Calculated properties

formula; functional; remark; result
Cu(111) (Fm3̄m)/Ag₃AsS₃(112̄0) (R3c); r²SCAN+rVV10; -; "shortest distance across the interface 2.31 Å; interface dipole 0.39 eV"
crystalline W3Ta on amorphous Al2O3; r²SCAN; "a learned potential made the glass; this method failed its lab check"; Φm,eff 4.301 eV
Fm-3m ErAs(100) on Pnma Ni2Si(100); r²SCAN+rVV10; -; "work of separation per unit area 2.19 J/m^2; shortest distance across the interface 2.28 Å; contact potential difference Φ(ErAs) − Φ(Ni₂Si) -0.49 eV"
NbPt₂ contact to α-Ga₂O₃(0001); r²SCAN with HSE06 band edges; this method failed its lab check; "electron barrier height 0.98 eV; hole barrier height 3.64 eV"